Calculated properties

(001) CaPd₄P₂ surface (No. 136), thickness t = 5.5 Å
functional: r²SCAN
specific surface energy: 1.27 J m⁻²

(100) ZrIr₂In surface (No. 139), thickness t = 8.6 Å
functional: PBEsol
specific surface energy: 2.10 J m⁻²

RhZn₇ (No. 225), neutral Rh-on-Zn antisite (Rh_Zn) (next to 12 Zn), 32-atom supercell
functional: r²SCAN
average DOS within approximately ±0.4 eV of the Fermi level: 0.351 states/eV per atom

Hf₂TiInC (No. 10), Ga atom occupying an In lattice site (Ga_In), 1/6 substitution
functional: r²SCAN
a: 4.219 angstrom
unit-cell edge length b: 4.459 angstrom
lattice parameter c: 4.530 angstrom
avg. dopant–NN distance (12 neighbors): 3.086 angstrom
volumetric strain based on volume per atom: -1.017 %

(100) MgSc₂Pt₂ surface (No. 127), thickness t = 11.2 Å
functional: LDA
workfunction: 3.16 eV

Co₄Cu (No. 139), neutral vacancy on the Cu sublattice (V_Cu), copper-rich, 25 atoms/cell
functional: PBEsol
formation energy E_f: 1.62 eV

TiRhPdGa (No. 119), Sn atom occupying a Ga lattice site (Sn_Ga), 1/8 substitution
functional: rMS-RPBEl
average DOS within approximately ±0.4 eV of the Fermi level: 0.573 states/eV per atom

Ti₂TaRu₄Al (No. 123), Fe atom occupying a Ru lattice site (Fe_Ru), 1/16 substitution
functional: HSE06
average DOS within approximately ±0.4 eV of the Fermi level: 0.085 states/eV per atom

Ba₂Au₄GaGe₃ (No. 115)
functional: r²SCAN
a: 4.624 angstrom
lattice parameter c: 10.62 angstrom

imiterite (Ag₂HgS₂), (010) surface plane, thickness t = 7.9 Å
functional: HSE12s
valence band maximum below the vacuum level: 5.94 eV

Ru₂PtNiAl₄ (No. 99), Mn atom occupying a Ru lattice site (Mn_Ru) (14-fold site), 1/8 substitution
functional: PBEsol
remark: doubtful
average DOS within approximately ±0.4 eV of the Fermi level: 0.410 states/eV per atom
net spin magnetic moment per cell: 3.061 μB

ordered Cd₀.₆Zn₀.₄S₀.₂Se₀.₈ (No. 8), neutral Zn-on-Cd antisite (Zn_Cd) (next to 4 Se), 30-atom supercell
functional: HSE06
calculated maximum gap around the Fermi energy: 1.705 eV
calculated energy gap between occupied and unoccupied states: 1.705 eV

WRh₅ (No. 189), neutral Rh-on-W antisite (Rh_W), rhodium-rich, 36 atoms/cell
functional: HSE06
remark: doubtful: it includes the strain energy of another functional's geometry
formation energy E_f: 0.19 eV

(100) AgCu₉ surface (No. 65), thickness t = 3.6 Å
functional: HSE06
calculated band gap: 0.00 eV

blue gold (AuIn₂), W atom occupying an Au lattice site (W_Au), 1/8 substitution
functional: HSE06
ΔE_sub: 3.52 eV

ZrGeSeTe3 (Cmc21), sheet, 2 layers
functional: HISS+SOC
calculated Eg^dir: 1.476 eV

(100) Zn₃SSeTe surface (No. 44), thickness t = 4.0 Å
functional: PET-OMat-S (machine-learned potential)
specific surface energy: 0.21 J m⁻²

(100) Al₃B₂As₅ surface (No. 119), thickness t = 3.7 Å
functional: r²SCAN
CBM depth below vacuum: 3.70 eV

BaMoSbO₆ (No. 149)
functional: PBEsol
average DOS within approximately ±0.2 eV of the Fermi level: 0.280 states/eV per atom
GH: 33.13 GPa
polycrystalline Young's modulus (Hill): 87.90 GPa
C11: 193.6 GPa
C12: 108.9 GPa
C13: 43.47 GPa

(010) Mg₂ScSn₃ surface (No. 65), thickness t = 21.4 Å
functional: r²SCAN
average distance from each atom to its closest neighbor: 3.089 angstrom
vertical distance between the film's topmost and bottommost nuclei: 19.03 angstrom
minimum interatomic distance: 3.089 angstrom

Ni7Sn8 (P2/m)
functional: LDA
average DOS within approximately ±0.4 eV of the Fermi level: 0.440 states/eV per atom

Cd4HgS4Te (Imm2), (010) surface, 8.5 Å film
functional: r²SCAN+D3(BJ)+SOC
remark: doubtful: it includes the strain energy of another functional's geometry
specific surface energy: 0.46 J m⁻²

Pd₅Au₂Zn₂ (No. 12)
functional: PBEsol
average DOS within approximately ±0.4 eV of the Fermi level: 0.523 states/eV per atom

(100) Sc₂AgGa₂ surface (No. 127), thickness t = 13.4 Å
functional: optB88-vdW
workfunction: 3.47 eV

Ag2Co2TeO6 (C2/m)
functional: PBEsol
average volume per atom: 13.5 Å3/atom

WMo2S5Te (P3m1), neutral W-on-Te antisite, 36-atom cell
functional: r²SCAN
net spin magnetic moment per cell: 1.999 μB
largest atomic spin magnetic moment: 1.232 μB

(10-10) Hf₆CuTe₂ surface (No. 189), thickness t = 19.5 Å
functional: r²SCAN+D3(BJ)-ATM
average DOS within approximately ±0.2 eV of the Fermi level: 0.793 states/eV per atom

Zr5C3Sn2 (C2/m), S substituting for C (site 2 of 2), 1 in 9
functional: HSE06
average DOS within approximately ±0.4 eV of the Fermi level: 0.317 states/eV per atom

LaNi2O4 (C2/c)
functional: HISS
remark: doubtful: the cell's symmetry or starting geometry may have kept it from a lower structure
calculated maximum gap around the Fermi energy: 0.514 eV
calculated energy gap between occupied and unoccupied states: 0.000 eV
largest atomic spin magnetic moment: 0.615 μB

La₅Ga₂Sn (No. 140), neutral vacancy on the La sublattice (V_La) (14-fold site), pure-element reservoirs, 32-atom supercell
functional: HSE06
remark: doubtful: it includes the strain energy of another functional's geometry
formation energy E_f: 1.70 eV

BaP₂O₄H₄ (No. 68), N atom occupying an O lattice site (N_O), 1/16 substitution
functional: r²SCAN0
calculated energy gap between occupied and unoccupied states: 3.928 eV
net spin magnetic moment per cell: 1 μB
largest atomic spin magnetic moment: 0.570 μB

(11-20) Ga₄BAs₄Sb surface (No. 160), thickness t = 5.9 Å
functional: HSE06
calculated Eg^dir: 0.773 eV